Simulation summary

Formula; Case; Theory; Remark; Reaction energy (from the separated reactants to the adsorbed products) [eV]
TiN (100), bare; "reaction MoO2(acac)2 → C10H13MoO6* + H* (by C-H scission, on the surface's metal atoms; MoO2(acac)2 = bis(acetylacetonato)dioxomolybdenum), 1.78 nm² cell"; r2SCAN+rVV10; not checked against measurements; -5.29